Calculations on As2Te5 (Fdd2) with PET-OMat-S (machine-learned potential) yield an average volume per atom of 46 A^3/atom.
With PET-MAD-S 1.6 (machine-learned potential), we obtain for Be2 Cd1 S1 Se2 (Cmc21) an average volume per atom of 19 A^3/atom.